Q: What does r²SCAN give for Y2Cr4Ga3C3 [C2/c, No. 15]?
A: The volume is 13.6 Å³ per atom.